DFT results

| Crystal | Symmetry | Case | Theory | Remark | Result | expt. |
|---|---|---|---|---|---|---|
| TaNb3P4 | Pmm2 | - | PET-MAD-S 1.6 (machine-learned potential) | - | heat of formation -1.1 eV atom⁻¹ | - |
| trigonal SnSi7C8 | P3m1 | (0001) in-plane biaxial strain of +1.6% | PET-OMAD-S (machine-learned potential) | - | volume per atom 11 Å³ per atom | - |
| SnSiS2Se2 | - | nanosheet, ε_biax = +1.5% in plane | DFT-r2SCAN | - | strain energy 5.453 meV per atom; mean in-plane 2D stress (positive = tensile) 1.565 N/m | - |
| HfMoV2O8 | P2 | - | DFT-PBE | - | DOS within ~0.4 eV of EF 0.572 states/eV per atom; spin polarization around the Fermi energy 88.92 %; maximum atom-resolved spin moment 1.247 Bohr magnetons | - |
| tetragonal Hf2SnSiO8 | I-4m2 | - | r2SCAN+D3(BJ)-ATM | - | frequency of the lowest Γ-point optical mode (negative values denote imaginary frequencies) 47.66 cm^-1; mean electronic dielectric constant ε∞ 4.002; long-wavelength index of refraction (isotropic average) 2.001; birefringence (ne − no) 0.106 | - |
| GeSe | Pnma | - | DFT-PBE | - | computed E_gap 0.4 eV | band gap = 1.16 eV (orthorhombic) |
| trigonal Fe2Co5Pt3 | P3m1 | - | PET-OMat-S (machine-learned potential) | - | volume per atom 13 Å³ per atom | - |
| rhombohedral GaScAl2O6 | R3 | (0001) in-plane biaxial strain of -2% | DFT-PBEsol | - | strain energy 12.52 meV per atom; mean biaxial stress (tension positive) -10.47 GPa | - |
| rhombohedral PbSnSb2 | R3m | 2 GPa | PBE+D3(BJ) | - | unit cell dimension a 4.313 angstrom; lattice parameter c 27.82 angstrom; density 6.329 g/cm^3; average nearest-neighbor distance ⟨dNN⟩ 2.830 angstrom; shortest center-to-vertex distance in the Pb coordination polyhedron 2.936 angstrom; maximum first-shell Pb–neighbour separation r_max 2.936 angstrom | - |
| tetragonal NaAgF2 | P4/mmm | - | PET-MAD-S 1.6 (machine-learned potential) | - | frequency of the lowest Γ-point optical mode (negative values denote imaginary frequencies) 80.79 cm^-1 | - |
| hexagonal NaCuAl2O4 | P-6m2 | - | SevenNet-l3i5 (machine-learned potential) | without LO-TO splitting | top zone-centre optical mode 782 cm^-1 | - |
| trigonal Zn2SeTe | P3m1 | - | DFT (LDA) | - | reciprocal of the direction-averaged inverse hole effective mass 0.200 mₑ; modulus of rigidity (Hill average) 27.53 GPa; Hill Young's modulus EH 71.85 GPa; stiffness matrix element C11 100.2 GPa; stiffness matrix element C12 45.48 GPa | - |
| monoclinic AlW7 | P2/m | - | PET-MAD-S 1.6 (machine-learned potential) | - | volume per atom 16 Å³ per atom | - |
| orthorhombic Fe2Pt3PdNi2 | Pmm2 | -1.6% axial strain in the [001] direction | DFT (LDA) | - | DOS within ~0.2 eV of EF 0.971 states/eV per atom; spin polarization around the Fermi energy -53.16 %; maximum atom-resolved spin moment 3.122 Bohr magnetons | - |
| rhombohedral InAl3O6 | R3 | (10-10) in-plane biaxial strain of +1.5% | DFT-PBEsol | - | computed E_gap 3.3 eV | - |
| β-molybdenum disilicide | P6_222 | (0001) in-plane biaxial strain of +1% | DFT-PBE | - | unit cell dimension a 4.664 angstrom; lattice parameter c 6.575 angstrom; density 6.119 g/cm^3; average nearest-neighbor distance ⟨dNN⟩ 2.566 angstrom; shortest center-to-vertex distance in the Si coordination polyhedron 2.561 angstrom; maximum first-shell Si–neighbour separation r_max 2.715 angstrom | unstrained MoSi2 (C40, hexagonal, P6222): density = 6.29 g/cm³ (X-ray); unstrained MoSi2 (CrSi2 type (C40), high-temperature, P6222): a = 4.605 Å |